First-principles data

Task: estimate the LDA result for a 2D sheet of InPN₂ (bilayer, 180° twist, N above a hollow site).
Answer: density of states within about 0.2 eV of the Fermi level 0.234 states/eV per atom and binding energy of the two layers 0.143 J/m²

Task: estimate the GGA-PBE result for tetragonal Zn₂MgCdSe₄ (space group P4̄2m, No. 111).
Answer: energy of formation -0.81 eV per atom

Task: estimate the PBEsol+D3 result for a sheet of InTe (two layers, turned 180°, Te over In).
Answer: ionization potential 5.02 eV

Task: estimate the LDA result for a 2D sheet of BiSbSe₂Te (bilayer, 180° twist, Se on top of Te).
Answer: electron affinity 5.03 eV

Task: estimate the PBE+D3(BJ) result for CdMg3Se4 (space group Cm) (remark: doubtful: it includes the strain energy of another functional's geometry).
Answer: energy of formation -1.06 eV per atom

Q: What does PBE+D3(BJ) give for trigonal Zn₄SeSTe₂ (space group P3m1, No. 156) (m/n superlattice, m = 1, n = 1)?
A: The mean electron mass is 0.11 electron masses.

Task: estimate the MACE-MPA-0 (machine-learned potential) result for monoclinic V₂NbHfTa₂C₄ (space group Pm, No. 6) (m/n superlattice, m = 1, n = 1).
Answer: shear modulus (Hill average) 109.7 GPa, Young's modulus (Hill average) 287.3 GPa, Poisson's ratio (Hill average) 0.309, longitudinal speed of sound in a polycrystal 6.128 km/s, transverse speed of sound in a polycrystal 3.221 km/s and elastic Debye temperature 464.6 K

Task: estimate the LDA result for hexagonal BaP₂ (space group P6/mmm, No. 191) (remark: doubtful: it includes the strain energy of another functional's geometry).
Answer: energy of formation -0.72 eV per atom

Q: What does r²SCAN give for monoclinic ZrHfSiGeO₈ (space group P2, No. 3) (m/n superlattice, m = 2, n = 2) (remark: doubtful: it includes the strain energy of another functional's geometry)?
A: The energy of formation is -3.15 eV per atom.

Q: What does PBE+D3(BJ) give for a 2D sheet of Bi₂SeTe₂ (2L, θ = 180°, Te atop Te) (remark: doubtful)?
A: The ionization potential is 5.58 eV.

Task: estimate the LDA result for a sheet of PbI2 (two layers, parallel, I over a deeper I).
Answer: binding energy of the two layers 0.136 J/m²

Task: estimate the Stillinger-Weber (force field) result for orthorhombic ZnCd₂SeSTe (space group Pmm2, No. 25) (m/n superlattice, m = 1, n = 1).
Answer: volume 26.9 Å³ per atom

Task: estimate the GGA-PBE result for orthorhombic VScGe₂ (space group Pmn2₁, No. 31).
Answer: lattice constant a 3.740 Å, lattice constant b 6.907 Å, lattice constant c 5.203 Å, density 5.958 g/cm³, mean distance to the nearest neighbour 2.593 Å and mean distance from Ge to its 9 nearest neighbours 2.702 Å

Task: estimate the PET-OMAD-S (machine-learned potential) result for NbReP2 (space group Pmm2).
Answer: energy of formation -0.69 eV per atom

Task: estimate the GGA-PBE result for Mg2Zn2SSe2Te (space group Fmm2) (1 + 1 superlattice).
Answer: volume 25.8 Å³ per atom

Q: What does r²SCAN give for orthorhombic ordered Si₀.₅Ge₀.₅ (space group Pmma, No. 51) (m/n superlattice, m = 4, n = 4)?
A: The calculated band gap is 0.54 eV.
When Si0.5Ge0.5 (alloy, amorphous) is measured, the optical gap is 1.43 eV (film, hydrogenated a-Si,Ge:H, about 50 at.% Ge, magnetron sputtered, Tauc plot).